First-principles data

Compound	Symmetry	System	Functional	WF [eV]
L12 CuAu$_{3}$	-	(211) surface plane	r2SCAN	4.99
Nb5Si3N	P63/mcm	(0001) surface	r2SCAN	3.46
Ta$_{2}$Mo$_{5}$	R$\bar{3}$m	(0001) surface plane	r2SCAN	3.89
TaNiTe$_{2}$	Pmna	(010) surface plane, NM calculation	r2SCAN+rVV10	4.40
CsCl-type LaTl	Pm-3m	(221) surface	r2SCAN	3.18
CuZnS2	I-42d	(102) surface	r2SCAN	6.04
orthorhombic lanthanum titanium trioxide	-	(101) surface plane	r2SCAN+rVV10	2.77
Nb2Ir2GeSi	P21/c	(221) surface	r2SCAN	4.68